Calculated properties

compound  space group  system  method  remark  surface energy [J/m²]
RuO2  P42/mnm  (100) surface, 6.7 Å film  r²SCAN  doubtful: it includes the strain energy of another functional's geometry  1.75
orthorhombic perovskite NbSrO3(0 0 1) slab  -  5.7 Å thick film  MACE-MPA-0 (machine-learned potential)  -  0.75
SbPS4  C2221  (110) surface, 10.9 Å film  SevenNet-l3i5+D3(BJ) (machine-learned potential)  doubtful: the cells may differ in a second way, such as a distortion that only some of them made, so their differences needn't come from the stated change  -0.01
Ni-Zn-Al compound Ni4ZnAl  C2/m  (1 0 0) slab, 3.8 Å thick film  GAM  doubtful: it includes the strain energy of another functional's geometry  2.30
Ni3Fe  P4/nmm  (100) surface, 4.9 Å film  r²SCAN  -  2.55
Co-Ga-Al compound Co3Ga2Al  P4/mmm  (1 1 0) slab, 8.0 Å thick film  HSE06  doubtful: it includes the strain energy of another functional's geometry  2.00
CsMoO3  P21/m  (110) surface, 8.0 Å film  PBEsol+SOC  doubtful: it includes the strain energy of another functional's geometry  0.31
RuIr4Co3  P4/mmm  (110) surface, 9.3 Å film  r²SCAN  doubtful  2.80
double perovskite CoFeLa2O6(11-20) slab  R-3  8.2 Å thick film  HSE06  -  1.05
gold bismuth arsenide AuBiAs  P2_13  (0 0 1) slab, 13.1 Å thick film  PBEsol+D3(BJ)  doubtful: it includes the strain energy of another functional's geometry  1.02
strontium copper selenide SrCu2Se2  P-3m1  (11-20) slab, 10.3 Å thick film  HSE06  -  0.41
potassium rhodium phosphide KRh2P2  I4/mmm  (1 0 0) slab, 7.8 Å thick film  WC  -  1.24
Hf2O  Pnnm  (001) surface, 7.9 Å film  r²SCAN+D3(BJ)  -  2.33
strontium calcium nitride SrCa2N2  P-3m1  (11-20) slab, 11.8 Å thick film  LDA  doubtful: it includes the strain energy of another functional's geometry  1.11
Pt-Pd-Sn compound PtPd8Sn2  Immm  (0 0 1) slab, 11.8 Å thick film  r²SCAN-L  doubtful: it includes the strain energy of another functional's geometry  1.29
Ti-Fe-Ga compound Ti5Fe4Ga  P4/mmm  (1 0 1) slab, 11.5 Å thick film  r²SCAN-L  doubtful: it includes the strain energy of another functional's geometry  2.56